Compound	Symmetry	Method	Result
monoclinic CsGa2P5O16	Pc	r2SCAN meta-GGA	EFG V_zz (Cs) 5.22 ×10²¹ V/m²; Cs-site field-gradient asymmetry parameter 0.49; abs(C_Q) for Cs 0.433 MHz; max. NQR freq. (Cs) 0.090 MHz
tetragonal Pb2ZnSi2O7	P-42_1m	r2SCAN meta-GGA	EFG V_zz (Si) -2.47 ×10²¹ V/m²; Si-site field-gradient asymmetry parameter 0.99
Y6CrSi2S14	P1	r2SCAN meta-GGA	EFG V_zz (Cr) -6.16 ×10²¹ V/m²; Cr-site field-gradient asymmetry parameter 0.16; abs(C_Q) for Cr 22.3 MHz; max. NQR freq. (Cr) 11.2 MHz
monoclinic TlCuBr5 (thallium copper bromide)	C2/c	r2SCAN+U+rVV10	EFG V_zz (Tl) -21.6 ×10²¹ V/m²; Tl-site field-gradient asymmetry parameter 0.10; EFG V_zz (Cu) -8.62 ×10²¹ V/m²; Cu-site field-gradient asymmetry parameter 0.29; abs(C_Q) for Cu 45.9 MHz; max. NQR freq. (Cu) 23.3 MHz
chalcopyrite magnesium silicon diphosphide	I-42d	r2SCAN meta-GGA	EFG V_zz (P) -6.60 ×10²¹ V/m²; P-site field-gradient asymmetry parameter 0.94
rhombohedral intermetallic La4ZnAl2	R-3m	r2SCAN meta-GGA	EFG V_zz (Zn) -0.43 ×10²¹ V/m²; Zn-site field-gradient asymmetry parameter 0.00; abs(C_Q) for Zn 1.28 MHz; max. NQR freq. (Zn) 0.384 MHz; EFG V_zz (Al) -0.04 ×10²¹ V/m²; Al-site field-gradient asymmetry parameter 0.00
tetragonal BaAg4Sb2 (barium silver antimonide)	P4_2/mnm	r2SCAN meta-GGA	EFG V_zz (Sb) -29.4 ×10²¹ V/m²; Sb-site field-gradient asymmetry parameter 0.58; abs(C_Q) for Sb 387 MHz; max. NQR freq. (Sb) 110 MHz
orthorhombic Cs3Ca2Br4Cl3	Immm	r2SCAN+rVV10	EFG V_zz (Ca) 0.84 ×10²¹ V/m²; Ca-site field-gradient asymmetry parameter 0.38; abs(C_Q) for Ca 0.832 MHz; max. NQR freq. (Ca) 0.176 MHz
tetragonal LuNi2Si2 (lutetium nickel silicide)	I4/mmm	r2SCAN meta-GGA	EFG V_zz (Lu) -1.55 ×10²¹ V/m²; Lu-site field-gradient asymmetry parameter 0.00; abs(C_Q) for Lu 130 MHz; max. NQR freq. (Lu) 27.9 MHz; EFG V_zz (Ni) 0.27 ×10²¹ V/m²; Ni-site field-gradient asymmetry parameter 0.00
monoclinic Zn3Po2Se	Cc	r2SCAN+rVV10	EFG V_zz (Se) 2.34 ×10²¹ V/m²; Se-site field-gradient asymmetry parameter 0.24
monoclinic CH3KO4S	P2_1/c	r2SCAN+rVV10	EFG V_zz (S) 6.03 ×10²¹ V/m²; S-site field-gradient asymmetry parameter 0.12; abs(C_Q) for S 10.1 MHz; max. NQR freq. (S) 5.07 MHz
tetragonal intermetallic TiCrPt6	P4/mmm	r2SCAN meta-GGA	EFG V_zz (Ti) -0.69 ×10²¹ V/m²; Ti-site field-gradient asymmetry parameter 0.00; abs(C_Q) for Ti 4.12 MHz; max. NQR freq. (Ti) 0.882 MHz; EFG V_zz (Cr) -1.84 ×10²¹ V/m²; Cr-site field-gradient asymmetry parameter 0.00
monoclinic Zn2MnWO6 (zinc manganese tungsten oxide)	P2_1/c	r2SCAN+U	EFG V_zz (Zn) -4.76 ×10²¹ V/m²; Zn-site field-gradient asymmetry parameter 0.43; abs(C_Q) for Zn 14.0 MHz; max. NQR freq. (Zn) 4.07 MHz; EFG V_zz (Mn) -6.43 ×10²¹ V/m²; Mn-site field-gradient asymmetry parameter 0.77
triclinic K2CoSi4O10	P-1	r2SCAN+U	EFG V_zz (Co) -5.88 ×10²¹ V/m²; Co-site field-gradient asymmetry parameter 0.87; abs(C_Q) for Co 59.7 MHz; max. NQR freq. (Co) 11.8 MHz
hexagonal La3NiAl3Ge2 (lanthanum nickel aluminum germanide)	P-62m	r2SCAN meta-GGA	EFG V_zz (Ge) -14.1 ×10²¹ V/m²; Ge-site field-gradient asymmetry parameter 0.01; abs(C_Q) for Ge 66.6 MHz; max. NQR freq. (Ge) 11.1 MHz
orthorhombic intermetallic CaMg7Ag5	Imm2	r2SCAN meta-GGA	EFG V_zz (Ca) -0.26 ×10²¹ V/m²; Ca-site field-gradient asymmetry parameter 0.80; abs(C_Q) for Ca 0.261 MHz; max. NQR freq. (Ca) 0.052 MHz
Ca2Ru2C3	P21/c	r2SCAN meta-GGA	EFG V_zz (Ca) 3.38 ×10²¹ V/m²; Ca-site field-gradient asymmetry parameter 0.93; abs(C_Q) for Ca 3.34 MHz; max. NQR freq. (Ca) 0.649 MHz; EFG V_zz (Ru) 8.12 ×10²¹ V/m²; Ru-site field-gradient asymmetry parameter 0.55
monoclinic Ta12WO33 (tantalum tungsten oxide)	C2	r2SCAN meta-GGA	EFG V_zz (W) 19.0 ×10²¹ V/m²; W-site field-gradient asymmetry parameter 0.21
orthorhombic intermetallic Cs5Cd2Tl11	Amm2	r2SCAN meta-GGA	EFG V_zz (Cd) -5.96 ×10²¹ V/m²; Cd-site field-gradient asymmetry parameter 0.21
trigonal CrMnGaN (chromium manganese gallium nitride)	P-3m1	r2SCAN meta-GGA	EFG V_zz (Cr) 0.62 ×10²¹ V/m²; Cr-site field-gradient asymmetry parameter 0.75; abs(C_Q) for Cr 2.26 MHz; max. NQR freq. (Cr) 1.23 MHz; EFG V_zz (Mn) 0.89 ×10²¹ V/m²; Mn-site field-gradient asymmetry parameter 0.58
tetragonal intermetallic MgZrRh2	P4/mmm	r2SCAN meta-GGA	EFG V_zz (Mg) 0.01 ×10²¹ V/m²; EFG V_zz (Zr) 2.78 ×10²¹ V/m²; Zr-site field-gradient asymmetry parameter 0.00; abs(C_Q) for Zr 11.8 MHz; max. NQR freq. (Zr) 3.55 MHz; EFG V_zz (Rh) -5.68 ×10²¹ V/m²
trigonal Sr5Bi2Te2S6	P-3m1	r2SCAN+rVV10	EFG V_zz (Bi) 1.04 ×10²¹ V/m²; Bi-site field-gradient asymmetry parameter 0.00; abs(C_Q) for Bi 10.7 MHz; max. NQR freq. (Bi) 1.78 MHz; EFG V_zz (Te) -1.71 ×10²¹ V/m²; Te-site field-gradient asymmetry parameter 0.00
tetragonal Nb4SiBi2	I4/mcm	r2SCAN meta-GGA	EFG V_zz (Bi) 10.9 ×10²¹ V/m²; Bi-site field-gradient asymmetry parameter 0.96; abs(C_Q) for Bi 111 MHz; max. NQR freq. (Bi) 17.0 MHz
hexagonal Nb2VB6 (niobium vanadium boride)	P6/mmm	r2SCAN meta-GGA	EFG V_zz (Nb) 5.25 ×10²¹ V/m²; Nb-site field-gradient asymmetry parameter 0.02; abs(C_Q) for Nb 40.6 MHz; max. NQR freq. (Nb) 6.77 MHz; EFG V_zz (V) -1.36 ×10²¹ V/m²; V-site field-gradient asymmetry parameter 0.05
tetragonal intermetallic Pt4In	I4/m	r2SCAN meta-GGA	EFG V_zz (In) 0.61 ×10²¹ V/m²; In-site field-gradient asymmetry parameter 0.00; abs(C_Q) for In 11.4 MHz; max. NQR freq. (In) 1.90 MHz
tetragonal Li2CdHfF8 (lithium cadmium hafnium fluoride)	I-4	r2SCAN meta-GGA	EFG V_zz (Cd) -0.57 ×10²¹ V/m²; Cd-site field-gradient asymmetry parameter 0.00; EFG V_zz (Hf) -3.66 ×10²¹ V/m²; Hf-site field-gradient asymmetry parameter 0.00; abs(C_Q) for Hf 298 MHz; max. NQR freq. (Hf) 63.8 MHz
rhombohedral YZnAsO	R-3m	r2SCAN meta-GGA	EFG V_zz (As) 4.19 ×10²¹ V/m²; As-site field-gradient asymmetry parameter 0.00; abs(C_Q) for As 31.5 MHz; max. NQR freq. (As) 15.7 MHz; EFG V_zz (O) -2.26 ×10²¹ V/m²; O-site field-gradient asymmetry parameter 0.00
HfTa2Sb	Cmcm	r2SCAN meta-GGA	EFG V_zz (Hf) -15.7 ×10²¹ V/m²; Hf-site field-gradient asymmetry parameter 0.64; abs(C_Q) for Hf 1280 MHz; max. NQR freq. (Hf) 262 MHz; EFG V_zz (Sb) 2.90 ×10²¹ V/m²; Sb-site field-gradient asymmetry parameter 0.24
trigonal intermetallic LaSc2MgPt2	P-3m1	r2SCAN meta-GGA	EFG V_zz (La) -4.33 ×10²¹ V/m²; La-site field-gradient asymmetry parameter 0.00; abs(C_Q) for La 21.6 MHz; max. NQR freq. (La) 4.62 MHz; EFG V_zz (Sc) 2.98 ×10²¹ V/m²; Sc-site field-gradient asymmetry parameter 0.00
tetragonal Cs2NbBr5Cl	I4mm	r2SCAN+rVV10	EFG V_zz (Cs) -2.00 ×10²¹ V/m²; Cs-site field-gradient asymmetry parameter 0.62; abs(C_Q) for Cs 0.166 MHz; max. NQR freq. (Cs) 0.034 MHz; EFG V_zz (Nb) 10.1 ×10²¹ V/m²; Nb-site field-gradient asymmetry parameter 0.00
triclinic intermetallic RhGa12Al6	P-1	r2SCAN meta-GGA	EFG V_zz (Rh) 2.32 ×10²¹ V/m²; Rh-site field-gradient asymmetry parameter 0.91
LiGeBO4	I-4	r2SCAN meta-GGA	EFG V_zz (Li) 0.143 ×10²¹ V/m²; Li-site field-gradient asymmetry parameter 0.00; abs(C_Q) for Li 0.139 MHz; max. NQR freq. (Li) 0.069 MHz; EFG V_zz (Ge) 2.94 ×10²¹ V/m²; Ge-site field-gradient asymmetry parameter 0.00